Calculated properties

Calculations on KNdP₄O₁₂ (space group P2₁, no. 4) with r2SCAN yield an ε_inf of 2.56, a vibrational part of the static dielectric constant of 3.89, a refr. index of 1.60, an optical birefringence of 0.017, a reflectivity below the band gap of 0.053 and a high-frequency polarizability α_∞ of 20.3 Å³ per formula unit. Measurements on KNdP4O12 (P21) find a refractive index of 1.6 (monoclinic).

Calculations on AgNO₃ (space group R3m, no. 160) with r2SCAN (remark: has imaginary modes) yield an ε_inf of 3.30, a refr. index of 1.82, an optical birefringence of 0.330, a reflectivity below the band gap of 0.084, a high-frequency polarizability α_∞ of 6.32 Å³ per formula unit and a highest LO frequency of the IR-active modes of 1430 1/cm. In experiments on AgNO3 (Pbca), the refractive index is 1.744 (293 K).

Calculations on Na₂BO₂(OH) (space group Pnma, no. 62) with r2SCAN yield an ε_inf of 2.30, a vibrational part of the static dielectric constant of 3.93, a refr. index of 1.52, an optical birefringence of 0.114, a reflectivity below the band gap of 0.042 and a high-frequency polarizability α_∞ of 5.27 Å³ per formula unit.

Calculations on KNaSi2O5 (space group P21/c) with HSE06 yield an ε_inf of 2.35, a refr. index of 1.53, an optical birefringence of 0.008, a reflectivity below the band gap of 0.044 and a high-frequency polarizability α_∞ of 9.02 Å³ per formula unit.